Simulation summary

TiPo (P63/mmc), manganese on the titanium site (Mn_{Ti}), 1/18 substitution; r²SCAN (remark: doubtful: the cell isn't fully relaxed); D(E) averaged from about 0.4 eV below to about 0.4 eV above EF: 0.776 states/eV per atom; spin polarization near the Fermi level: -6.69 %; total spin moment ms of the cell: 6.391 μ_B; largest atomic spin magnetic moment: 4.448 μ_B
copper monoxide (P42/mmc), bismuth on the copper site (Bi_{Cu}), 1/16 substitution; HSEsol; D(E) averaged from about 0.4 eV below to about 0.4 eV above EF: 0.353 states/eV per atom
Fe3Ge (Pm-3m), niobium on the iron site (Nb_{Fe}), 1/24 substitution; r²SCAN; D(E) averaged from about 0.4 eV below to about 0.4 eV above EF: 0.445 states/eV per atom; spin polarization near the Fermi level: -10.32 %; total spin moment ms of the cell: 59.83 μ_B; largest atomic spin magnetic moment: 2.828 μ_B
D022 titanium trialuminide, magnesium on the titanium site (Mg_{Ti}), x_Mg = 11.1%; r2SCAN+rVV10; D(E) averaged from about 0.4 eV below to about 0.4 eV above EF: 0.402 states/eV per atom